Sc₂HfIr in Cmcm, no. 63 was studied in r²SCAN (remark: metallic, and in good metals electrons carry most of the heat), where its Pugh ratio (K/G) equals 2.81, its longitudinal acoustic velocity equals 3.73 km s⁻¹, its shear sound velocity equals 1.83 km s⁻¹, its average sound velocity equals 2.06 km s⁻¹, its TD equals 222 K and its κ_min equals 0.54 W m-1 K-1. Within r2SCAN+rVV10, BiPd₂F₈ in C2/m, no. 12 (remark: metallic, and in good metals electrons carry most of the heat) is found to have a Pugh ratio (K/G) of 2.94, a longitudinal acoustic velocity of 3.40 km s⁻¹, a shear sound velocity of 1.65 km s⁻¹, an average sound velocity of 1.85 km s⁻¹, a TD of 226 K and a κ_min of 0.63 W m-1 K-1. Within r²SCAN, WCoSi in Pnma, no. 62 (remark: metallic, and in good metals electrons carry most of the heat) is found to have a Pugh ratio (K/G) of 2.04, a longitudinal acoustic velocity of 6.12 km s⁻¹, a shear sound velocity of 3.33 km s⁻¹, an average sound velocity of 3.71 km s⁻¹, a TD of 478 K and a κ_min of 1.3 W m-1 K-1. Ag₂Fe(BO₃)₂ in P-1, no. 2 was studied in r2SCAN+U, where its Pugh ratio (K/G) equals 2.90, its longitudinal acoustic velocity equals 5.74 km s⁻¹, its shear sound velocity equals 2.79 km s⁻¹, its average sound velocity equals 3.13 km s⁻¹, its TD equals 423 K and its κ_min equals 1.3 W m-1 K-1. Within r2SCAN+rVV10, TaSb₃S₈ in R-3m, no. 166 (remark: metallic, and in good metals electrons carry most of the heat) is found to have a Pugh ratio (K/G) of 1.70, a longitudinal acoustic velocity of 3.65 km s⁻¹, a shear sound velocity of 2.09 km s⁻¹, an average sound velocity of 2.33 km s⁻¹, a TD of 241 K and a κ_min of 0.53 W m-1 K-1. ZnMnTi(PO₄)₃ in Cc, no. 9 was studied in r2SCAN+U, where its Pugh ratio (K/G) equals 3.79, its longitudinal acoustic velocity equals 7.31 km s⁻¹, its shear sound velocity equals 3.23 km s⁻¹, its average sound velocity equals 3.65 km s⁻¹, its TD equals 474 K and its κ_min equals 1.5 W m-1 K-1. Ca₅Zn₂Bi in I4/mcm, no. 140 was studied in r²SCAN (remark: metallic, and in good metals electrons carry most of the heat), where its Pugh ratio (K/G) equals 2.16, its longitudinal acoustic velocity equals 3.69 km s⁻¹, its shear sound velocity equals 1.97 km s⁻¹, its average sound velocity equals 2.21 km s⁻¹, its TD equals 211 K and its κ_min equals 0.44 W m-1 K-1. Within r2SCAN+rVV10, Ba₆PS₄ in Cmcm, no. 63 (remark: metallic, and in good metals electrons carry most of the heat) is found to have a Pugh ratio (K/G) of 1.87, a longitudinal acoustic velocity of 3.84 km s⁻¹, a shear sound velocity of 2.15 km s⁻¹, an average sound velocity of 2.39 km s⁻¹, a TD of 218 K and a κ_min of 0.43 W m-1 K-1. Within r2SCAN+U, CaFe₃Ti₄O₁₂ in Im-3, no. 204 is found to have a Pugh ratio (K/G) of 1.93, a longitudinal acoustic velocity of 8.85 km s⁻¹, a shear sound velocity of 4.90 km s⁻¹, an average sound velocity of 5.46 km s⁻¹, a TD of 743 K and a κ_min of 2.2 W m-1 K-1. HfZrTi₂N₄ in P2/m, no. 10 was studied in r²SCAN (remark: metallic, and in good metals electrons carry most of the heat), where its Pugh ratio (K/G) equals 1.57, its longitudinal acoustic velocity equals 7.85 km s⁻¹, its shear sound velocity equals 4.61 km s⁻¹, its average sound velocity equals 5.11 km s⁻¹, its TD equals 690 K and its κ_min equals 2.0 W m-1 K-1. C₂₃H₂₇BrO₄ in P1, no. 1 was studied in r2SCAN+rVV10, where its Pugh ratio (K/G) equals 2.10, its longitudinal acoustic velocity equals 3.59 km s⁻¹, its shear sound velocity equals 1.94 km s⁻¹, its average sound velocity equals 2.16 km s⁻¹, its TD equals 307 K and its κ_min equals 0.94 W m-1 K-1. Ca₈Bi₅P in I-4, no. 82 was studied in r2SCAN+rVV10 (remark: metallic, and in good metals electrons carry most of the heat), where its Pugh ratio (K/G) equals 2.32, its longitudinal acoustic velocity equals 3.38 km s⁻¹, its shear sound velocity equals 1.77 km s⁻¹, its average sound velocity equals 1.98 km s⁻¹, its TD equals 189 K and its κ_min equals 0.40 W m-1 K-1.